formula; space group; method; result
trigonal V5Mo intermetallic; P-3m1; r²SCAN; "mean Bader basin volume (V) 12.6 Å³; mean Bader basin volume (Mo) 19.6 Å³"
tetragonal francium manganese fluoride Fr4Mn3F10; I4/mmm; r²SCAN+U; "mean Bader charge (Fr) 0.93 e; mean Bader charge (Mn) 1.64 e; mean Bader charge (F) -0.86 e"
tetragonal zirconium copper silicide ZrCuSi; I4/mmm; r²SCAN; "interband ε2 (0.5 eV) 33; interband ε2 (0.75 eV) 21; interband ε2 (1 eV) 15; interband ε2 (1.25 eV) 11; interband ε2 (1.5 eV) 15; interband ε2 (2 eV) 18"
monoclinic rubidium potassium gadolinium iodide Rb2KGdI6; C2; r²SCAN+rVV10; net moment 0.70 μB per atom
orthorhombic Co3Ni intermetallic; Pmm2; r²SCAN; "nearest neighbours (Co–Co) 2.45 Å; nearest neighbours (Co–Ni) 2.46 Å"
hexagonal Sc3Pd3Ge2Si; P-62m; r²SCAN; "shear modulus 66.6 GPa; Young's modulus 172 GPa; Poisson ratio 0.29; density 6.90 g/cm³; hydrostatic bulk modulus 135 GPa; universal anisotropy index 0.21"
trigonal cesium sodium manganese chloride CsNaMnCl6; P312; r²SCAN+U+rVV10; "hole mass (in the ab plane) 25 m_e; hole mass (along c) 30 m_e"
tetragonal Sr2CrO3Cl; P4/nmm; r²SCAN+U; volume 15.6 Å³ per atom
tetragonal Ag3SiTe4; I-42m; r²SCAN+rVV10; "shear modulus 9.0 GPa; Young's modulus 25.5 GPa; Poisson ratio 0.41; density 5.97 g/cm³; hydrostatic bulk modulus 49.9 GPa; universal anisotropy index 1.5"
monoclinic mercury gallium bromide HgGa2Br8; C2/c; r²SCAN+rVV10; "mean Bader charge (Hg) 0.78 e; mean Bader charge (Ga) 1.40 e; mean Bader charge (Br) -0.45 e"
tetragonal hafnium zirconium niobium silicide HfZrNb2Si2; I4mm; r²SCAN; volume 17.9 Å³ per atom
tetragonal Hf3VPd12 intermetallic; P4/mmm; r²SCAN; "electrons per atom (filled shells, Hf 5d) 2.7; band centre from the Fermi level (filled shells, Hf 5d) -3.54 eV; electrons per atom (filled shells, V 3d) 3.6; band centre from the Fermi level (filled shells, V 3d) -1.82 eV; electrons per atom (filled shells, Pd 4d) 9.3; band centre from the Fermi level (filled shells, Pd 4d) -3.43 eV"